1. Na3Co(CO3)2Cl (space group Fd-3): r²SCAN+U compression modulus 55 GPa
2. Nb16Ni8C3 (space group R-3m): r2SCAN meta-GGA E_form -0.31 eV/atom
3. W2FeSn (space group I4/mmm): r2SCAN meta-GGA ρ_calc 12.59 g/cm3, formation energy with respect to competing phases 74 meV atom⁻¹, atomization energy per atom 5.89 eV/atom, total DOS at the Fermi energy 0.46 per eV per atom
4. SrZr2O5 (space group P-62m): r2SCAN meta-GGA ρ_calc 4.83 g/cm3, formation energy with respect to competing phases 265 meV atom⁻¹, atomization energy per atom 6.81 eV/atom
5. Ga3Ge2 (space group Cmmm): r2SCAN meta-GGA cell volume per atom 20.3 Å³/atom
6. Ca2Mg3CdNiS7 (space group R3m): r2SCAN meta-GGA G-modulus 47 GPa, E-modulus 117 GPa
7. NaSrP (space group Pnma): HSE06 hybrid DFT calculated bandgap energy 2.11 eV
8. ordered Sn0.25Ge0.5Si0.25 (space group Pna21): r2SCAN meta-GGA E_form 0.05 eV/atom